Computed values

Ru2GeSi (P21) by PET-MAD-S 1.6 (machine-learned potential) => softest optical mode frequency at q = 0 (negative if unstable) 115.4 cm-1